First-principles data

r²SCAN on r²SCAN+rVV10 geometries run on bare GaAs (110) substrate, surface Ga atom (bonded to H and 3 As; 0.1 Å below the adsorbate-free surface's top heavy atom) beside the adsorbed product of the step H2 → H* + H* (H2 dissociates at a bond to H), adsorbed at an areal density of 0.74/nm² (remark: the product may have lower forms) finished: Bader effective charge of gallium in the ground state = 0.82 e, Bader charge of Ga with the core hole (hole charge included) = 0.82 e
DD-r²SCAN run on h-boron nitride in P63/mmc, N_B defect, spin state with total moment 0 μB for defect charge 0 and 1 μB for defect charge -1 (remark: a lower electronic state was found; the same atoms are lower as another defect; from an extrapolated curve; such values missed their lab check) finished: relaxation energy in charge state -1, from the equilibrium geometry of charge state 0 = 2.76 eV
HSE06 run on cubic Y2O3 in Ia-3, Si on Y's site next to a vacancy of Y, charge -1, spin 1/2, on the Y site with 6 O at a mean 2.28 Å and the Y site with 6 O at a mean 2.28 Å, about C1 symmetry, nucleus: Si with 4 O at 1.65 to 1.69 Å, part of the defect, 3.04 Å from the atom with the most spin (remark: this charge is never the stable one) finished: integrated spin magnetization in the atom's Voronoi volume = -0.003 electrons, local p-channel spin population (PAW-sphere projection) = -0.001 electrons, d-orbital spin population in the atom's PAW sphere = -0.001 electrons
PBEsol on HSE06 geometries run on HfO2 on Al2O3 (both amorphous), O vacancy (charge 0; 5.1 Å into the amorphous Al2O3 from the interface; nearest its centre are Al at 1.5 Å, Al at 1.8 Å and Al at 2.0 Å) in a stack (remark: atoms' shifts narrowly missed their lab check; one small model of the interface) finished: change in initial-state Al 2p binding energy caused by the defect at one atom 1.5 Å from its centre = -0.21 eV, change in initial-state Al 2p binding energy caused by the defect at one atom 1.8 Å from its centre = -0.04 eV, change in initial-state Al 2p binding energy caused by the defect at one atom 2.0 Å from its centre = 0.29 eV, change in initial-state O 1s binding energy caused by the defect at one atom 2.4 Å from its centre = 0.32 eV, average initial-state O 1s BE shift due to the defect for 2 atoms 2.5 Å from its center = 0.12 eV, change in initial-state O 1s binding energy caused by the defect at one atom 2.6 Å from its centre = 0.37 eV
PW6B95-D3(BJ)//ωB97X-D3(BJ) run on gas-phase oxidative addition Ru(CH3)Cp(CO) + CH4 → RuH(CH3)2Cp(CO) (remark: the same calculation in ωB97M-V missed its lab check on transition metals' reaction enthalpies; a species has a lower, rearranged form; the path may end in a higher isomer of the product) finished: enthalpy of reaction at 298 K = 14.4 kJ/mol
DD-PBE0 on HSE06 geometries run on hexagonal La2O3 in P-3m1, Al on La's site next to interstitial H, charge 0, spin 1/2, about C1 symmetry, nucleus: La with 7 O at 2.33 to 2.76 Å, 6.75 Å from the atom with the most spin (remark: this charge is never the stable one; the cell is far too small for this state) finished: integrated spin magnetization in the atom's Voronoi volume = 0.005 electrons
optB86b-vdW on r²SCAN geometries run on trigonal Ni2Al3 in P-3m1, Rh_Al defect, lowest-energy inequivalent site, rich limits bounded by the elemental phases or spontaneous vacancy formation, competing compounds not considered (remark: not checked against measurements) finished: heat of solution of bulk rhodium at the Ni-rich limit = 0.14 eV, heat of solution of bulk rhodium at the Al-rich limit = 1.17 eV
PBE0-D3(BJ) on r²SCAN+rVV10 geometries run on La2Si2O7 glass, one H2O molecule (remark: not checked against measurements; a learned potential made the glass; for the intact gas, which may also react with the glass; in some cells what the saddle joins is unconfirmed, or the barrier is only a lower bound for its path, or a lower path may be missing, or counted from a lower form of the glass, or a lower site may be missing, or the energy may include a settling of the glass) finished: diffusion energy barrier ΔE_diff (top of the easiest pathway through the glass, with the lowest-energy site as zero), median value for 5 cells = 1.92 eV
r²SCAN molecular dynamics run on initially bare cubic TaN(100), then modified (N replaced by 3 F: 5.2 per nm²), recoil ejection of F from the surface, 6.396 eV F recoil perpendicular to and away from the surface, outermost site, 2 F–Ta surface bonds, cell area 0.77 nm², 0 K, one run (remark: the fragment may still share charge with the slab where its flight was stopped) finished: mag. moment on the F (atomic spheres, 6.85 fs) = 0.00 μ_B, mag. moment on the F (atomic spheres, 14.51 fs) = 0.00 μ_B, mag. moment on the F (atomic spheres, 21.83 fs) = 0.00 μ_B, mag. moment on the F (atomic spheres, 31.92 fs) = 0.00 μ_B, mag. moment on the F (atomic spheres, 43.36 fs) = 0.31 μ_B, mag. moment on the F (atomic spheres, 53.7 fs) = 0.38 μ_B
r²SCAN ΔSCF on r²SCAN+rVV10 geometries run on clean Cu(111) surface, Mo atom (bonded to 4 N) of intact adsorbed Mo(NtBu)2(NMe2)2, adsorbed at an areal density of 0.67/nm² (remark: its lab check passed, but had no case like this; its calibration, in a metal, may not carry over; less sure for a transition metal in a compound) finished: Mo 3d5/2 BE (vs. E_F, one-point calibration to experiment) = 229.83 eV
r2SCAN run on amorphous In-Ga-Zn oxide (In:Ga:Zn = 3:2:1), O atom (bonded to 2 In and 1 Ga; 2.81 Å from the defect) at interstitial H (charge -1; as a hydroxyl; nearest metals Ga at 2.5 Å, In at 2.7 Å, In at 2.9 Å, In at 2.9 Å and In at 3.0 Å) (remark: such values missed their lab check; a learned potential made the glass; it may ionize in a larger cell; metals trap two of the electrons, and in HSE06 such forms are almost never as stable as charge +1; includes a lasting rearrangement of the glass) finished: ¹⁷O quadrupole coupling C_Q (eQV_zz/h) = 5.45 MHz, electric field gradient asymmetry parameter = 0.12
r²SCAN on r²SCAN+rVV10 geometries run on bare AlN (10-10) substrate, F atom (bonded to Al of the surface; the lower in binding energy of 2 such) of reacted MoF6 (split into F4Mo (on Al and N) and 2 × F (on Al)), adsorbed at an areal density of 1.08/nm² (remark: other products may be lower) finished: Bader effective charge of fluorine in the ground state = -0.87 e, Bader charge of F with the core hole (hole charge included) = -0.01 e, Bader electron gain ΔN of the adsorbate in response to core ionization (overestimates the transferred charge) = 0.09
PBE0-D3(BJ)/SMD//B3LYP-D4 with 12 explicit outer waters run on aqueous equilibrium [Hg(C2O4)(H2O)3] + C2O4²⁻ ⇌ [Hg(C2O4)2(H2O)3]²⁻, ligand, in any protonation state: oxalate (remark: the same calculation in ωB97M-V/SMD missed its lab check; the method's mean absolute error on like measurements is 3.3 log units) finished: lg K for complex formation at 25 °C = 2.1
HSE06 run on tetragonal SrTiO3 in I4/mcm, Tc on Ti's site, net spin 2 μB at charge +1 and 3 μB at charge 0 (remark: the carrier changes its orbital on the way; depends on the cell's size; may include a distortion of the host itself; such barriers missed their lab check, and real ones can be far lower) finished: classical electron trapping barrier from configuration-coordinate potential energy curves, defect charge +1 before capture = 0.15 eV, Marcus barrier for electron capture in charge state +1 = 0.16 eV, Marcus barrier height for hole trapping at the defect with charge 0 = 0.12 eV
RPBE on r²SCAN geometries run on orthorhombic iridium monosilicide in Pnma, Al solute, chemical-potential range limited by precipitation of the pure elements or by vacancies forming spontaneously, without other compounds as competing phases (remark: the same calculation in r2SCAN missed its lab check) finished: Ir-rich equilibrium activation enthalpy of diffusion via V_Si, with its most stable site as the zero of energy = 2.86 eV, activation energy for Si-vacancy-mediated diffusion at equilibrium under Si-rich conditions, referenced to the most stable site = 5.38 eV
r²SCAN on HSE06 geometries run on monoclinic ZrO2 in P21/c, Os on Zr's site, charge -3, spin 1/2, about C1 symmetry, nucleus: Zr with 7 O at 2.10 to 2.25 Å, 2.9 Å from the atom with the most spin (remark: hardly checked against measurements for such a metal; this charge is never the stable one; the isotropic part is numerically unsure by about 3 MHz; the isotropic part lacks core polarization; in a test radical the isotropic part was over 25% off the all-electron value) finished: ⁹¹Zr isotropic hyperfine coupling constant = -2.11 MHz
r2SCAN run on cubic elemental rhodium in Fm-3m, pure shear stress on the (110) plane in the [1-10] direction (remark: run without spin, though a magnetic state lies lower at the highest stress) finished: change in volume when sheared to 1.4% strain = 0.0 %, change in volume when sheared to 3.5% strain = 0.1 %, change in volume when sheared to 7% strain = 0.2 %, change in volume when sheared to 10.5% strain = 0.5 %, change in volume when sheared to 14% strain = 0.8 %
rev-vdW-DF2 run on hydroxylated monoclinic HfO2(-111) with terminal and bridging OH densities of 2.3 and 2.3 nm⁻² respectively, band of the Mo-O stretch of OH bonded to Mo (one mode per cell) at the reacting site after the step O-MoO2Cl* + H2O → O-MoO2(OH)* + HCl (earlier: MoO2Cl2 binds at O-H and loses Cl as HCl), cell area 1.3 nm² (remark: such values missed their lab check in r2SCAN+rVV10; the product may have lower forms) finished: ω_harm = 700 cm⁻¹
r²SCAN on HSE06 geometries run on theta-aluminum(III) oxide, V_O–Si_Al, charge 0, spin 1/2, on the Al site with 4 O at a mean 1.77 Å and the O site with 3 Al at a mean 1.79 Å, about C1 symmetry, nucleus: O with 1 Si at 1.70 Å and 2 Al at 1.88 to 1.94 Å, 4.27 Å from the atom with the most spin (remark: in a test radical the isotropic part was over 25% off the all-electron value) finished: isotropic ¹⁷O hyperfine constant A_iso = -47.5 MHz, anisotropic ¹⁷O hyperfine coupling constant b (A∥ = a + 2b) = -5.05 MHz
ωB97M-V//r²SCAN+rVV10 run on OH adsorbed on GaN(10-10), with one OH on each top Ga and one H on each top N, coverage 1.01 per nm², reacted: OH2 (with H from the surface, unbound) (remark: not checked against measurements; other products may be lower) finished: reactive adsorption energy relative to the gas-phase molecule (negative = exothermic) = -0.90 eV
r2SCAN run on amorphous Ga2O3, Ga atom (bonded to 4 O; to 5 O without the defect; 2.30 Å from the defect) at an O vacancy with one H 3.0 Å away (charge -1; as H on metal; the missing O was bonded to 3 Ga; the metals nearest to the vacant site are Ga at 1.5 Å, Ga at 1.8 Å, Ga at 2.3 Å, Ga at 3.2 Å and Ga at 3.5 Å) (remark: not checked against measurements; a learned potential made the glass; metals trap two of the electrons; without the cell's charged background, about 0.2 eV higher per unit of positive charge; with the core hole its sign may differ) finished: initial-state ΔBE(Ga 1s) vs. the Ga mean in the defect-free film = 0.71 eV, defect-induced initial-state shift in the Ga 1s binding energy of the same atom = 0.68 eV
PBEsol (partly with r²SCAN force constants) + T-matrix and Boltzmann transport run on 3C-carborundum in F-43m, Ti_C defect, q = +1, S = 1/2, Ti displaced into an interstitial-vacancy-like configuration, defect density 1e20 cm⁻³, without electron-phonon scattering (remark: the same calculation in r2SCAN missed its lab check on dopants that give free carriers; the defect's scattering is probably a little low; leaves out scattering by the defect's spin or reorientation; from a small supercell, whose images affect the defect strongly; sensitive to a small gap between the defect's levels) finished: average rate of phonon scattering by defects at 2 THz = 0.62 ns⁻¹, average rate of phonon scattering by defects at 3 THz = 4.6 ns⁻¹, average rate of phonon scattering by defects at 4 THz = 41 ns⁻¹, average rate of phonon scattering by defects at 6 THz = 230 ns⁻¹, average rate of phonon scattering by defects at 8 THz = 220 ns⁻¹, average rate of phonon scattering by defects at 12 THz = 220 ns⁻¹
HSE06 run on zinc-blende SiGe, Se_Si defect, an ordered alloy, charge +1, spin 1/2, about Td symmetry, nucleus: Ge with 4 Si at 2.40 Å, 3.78 Å from the atom with the most spin, mean of 12 alike finished: integrated spin magnetization in the atom's Voronoi volume = 0.009 electrons, N_s↑ − N_s↓ in the atom's PAW sphere = 0.002 electrons, local p-channel spin population (PAW-sphere projection) = 0.002 electrons, d-orbital spin population in the atom's PAW sphere = 0.001 electrons
r²SCAN on HSE06 geometries run on orthorhombic disilicon dinitride oxide in Cmc21, Ni_Si defect, charge -1, spin 3/2, about C1 symmetry, nucleus: N with 2 Si at 1.68 Å and 1 Ni at 1.88 Å, 1.88 Å from the atom with the most spin, mean of 2 alike (remark: in a test radical the isotropic part was over 25% off the all-electron value) finished: ¹⁴N Fermi contact hyperfine constant = 13.9 MHz, dipolar hyperfine coupling T of ¹⁴N (A∥ = A_iso + 2T) = 2.08 MHz
RPBE-D3//r²SCAN+rVV10 run on CoCp(CO)2 adsorbed on bare InP(110), intact molecule, surface coverage 0.68 nm^-2 (remark: the same calculation in r2SCAN+rVV10 missed its lab check) finished: adsorption energy (negative if bound) = -0.77 eV
r²SCAN with a full core hole run on In-Zn-O in the amorphous phase (In:Zn at. ratio 2:1), O atom (neighbours Zn at 2.02 Å (which has 4 O), In at 2.17 Å (5 O), In at 2.20 Å (5 O), In at 2.43 Å (6 O)), pristine structure from quench run 4, 1 eV line broadening, absolute energy scale set by the measured peak of ZnO (remark: not checked against measurements; a learned potential made the glass) finished: X-ray absorption cross-section σ at O K-edge peak 1 of 3 = 1.12 Mb, peak absorption cross section at the oxygen K edge (2nd peak out of 3) = 0.85 Mb, O K-edge absorption cross section at the 3rd of 3 peaks = 0.34 Mb
binary-encounter-Bethe (BEB) theory on G0W0 levels//ωB97X-D3(BJ) run on gaseous Mo(C6H6)(CO)2, name: (benzene)dicarbonylmolybdenum (remark: not checked against measurements) finished: Maxwellian electron-impact ionization rate coefficient at T_e = 2 eV = 2.3e-15 m³/s, Maxwellian electron-impact ionization rate coefficient at T_e = 3 eV = 1.1e-14 m³/s, Maxwellian electron-impact ionization rate coefficient at T_e = 5 eV = 5.2e-14 m³/s, Maxwellian electron-impact ionization rate coefficient at T_e = 10 eV = 2.2e-13 m³/s
r²SCAN+rVV10 run on hydroxylated α-cristobalite SiO2(101) (single silanols, 4.9 OH/nm²), loss peak (mostly the O-H stretch of hydrogen-bonded OH bonded to Si) in the infrared difference spectrum (after less before, reacting groups only, field normal to the surface, 20 cm-1 line width) of the step O-HfCl3* + NH3 → O-HfCl2(NH2)* + HCl (earlier: HfCl4 binds at O-H and loses Cl as HCl), cell area 1.6 nm² (remark: such values missed their lab check in r2SCAN+rVV10; the product may have lower forms) finished: ω_harm = 3634 cm⁻¹
RPBE ΔSCF on r²SCAN+rVV10 geometries run on CoSi2(111) (bare, Si-Co-Si termination), surface Co atom (bonded to 7 Si, and to Nb of the adsorbate; 0.6 Å below the adsorbate-free surface's top heavy atom; one of 3 alike) beside reacted NbCl5 (split into Cl3Nb (on Co and Si) and 2 × Cl (on Si)), adsorbed at an areal density of 0.91/nm² (remark: its lab check passed, but had no case like this; other products may be lower) finished: Co 2p3/2 binding energy shift relative to the substrate peak = -0.16 eV
HSE06-D3(BJ)//r²SCAN+rVV10 with a CCSD(T) cluster correction run on β-Si3N4(0001) with 6.0 NH2 and 6.0 NH per nm², etch step (*N)2(*NH)SiBr + HF(g) + H2O(g) → (*N)2(*NH)SiF + HBr(g) + H2O(g) (HF replacing Br, with H2O as the proton's relay), 1.50 nm² cell (remark: r2SCAN+rVV10 missed its lab check on barriers; a higher saddle may lie on the way; a proton is already shared or passed in the adsorbed state; the saddle covers only part of the step) finished: activation barrier relative to the adsorbed reactants = 1.92 eV
B3LYP-D4/C-PCM run on third transition state in the aqueous cleavage of the Si-O bond of Si(C6H5)(OH)2-OSiH3 (a cluster model of a low-k film or a silane's monolayer) by water (helped by H3PO4), 3 further explicit waters, etchant at 1 mol/L, associative path; at this point: Si-O breaks and H transfer finished: r(Si–O_leaving) = 1.949 Å, modulus of the imaginary frequency ω_i = 642 cm⁻¹
PBEsol ΔSCF on HSE06+D3(BJ) geometries run on a-HfO2/1L-MoS2 heterostructure, O atom (bonded to 3 Hf at 1.97 to 2.23 Å; 3.8 Å from the defect's centre; 4.2 Å into the amorphous HfO2 from the interface) at an O vacancy with added F (charge +1; 1.0 Å into the amorphous HfO2 from the interface) in a stack (remark: atoms' shifts narrowly missed their lab check; one small model of the interface) finished: change in the same atom's O 1s binding energy on introducing the defect = 0.41 eV, O 1s binding-energy shift excluding final-state screening, vs. the same atom with no defect = 0.38 eV, final-state contribution to the O 1s core-level shift relative to the same atom without the defect = 0.03 eV